Calculated properties

When Ba2ScInO5 (Ima2) is calculated with r2SCAN, the calculated bandgap is 2.20 eV.
We ran the study of adsorption in HSE06 (starting from r²SCAN's structures) on a zinc-blende ZnS(110) slab (slab: large) and found that its HSE06 adsorption energy of H is 1.83 eV.